At the r2SCAN level, the (110) PbTm3C surface (#221) shows a work function of 2.91 eV. At the r²SCAN+rVV10 level, Sn2Al2Ac3 (#71) shows a density of 7.29 g/cm³, an energy above competing phases of -17 meV/atom, a cohesive energy of 4.42 eV/atom and a states at Fermi level of 0.41 per eV per atom. According to r²SCAN's bands fitted to HSE06's (with spin-orbit coupling), BiAl2P (#122) has a band gap of the bands used, in HSE06 with spin-orbit coupling of 1.17 eV. According to Boltzmann equation in r²SCAN, AuK2P (#63) has a share of the lattice thermal conductivity that is tunnelling between modes at 300 K by the Boltzmann equation in r2SCAN of 10.85 %, a ratio of the best direction's lattice thermal conductivity to the worst's at 300 K by the Boltzmann equation in r2SCAN of 1.28, a lattice thermal conductivity in its worst direction at 300 K by the Boltzmann equation in r2SCAN of 1.03 W/(m K), a mean width of the phonons, as a share of their frequency, at 300 K by the Boltzmann equation in r2SCAN of 4.34 % and a mean lattice thermal conductivity in r2SCAN at 300 K of 1.14 W/(m K).